When the Cu_i defect in alpha-tellurium(IV) oxide is calculated with DD-RSH-CAM (remark: a lower state may be missing; this method missed its lab check on levels), the ZPL for capture of a valence-band hole (initial charge state +1) is 2.77 eV, the E_rel (h⁺ capture at q = +1) is 1.34 eV, the average phonon energy for hole capture in charge state +1 is 47 meV, the classical activation energy for non-radiative capture of a hole by the defect with charge +1 is 0.39 eV, the luminescence peak if a centre of charge +1 captures a hole radiatively is 1.44 eV and the PL FWHM (300 K, hole capture, initial charge +1) is 0.70 eV.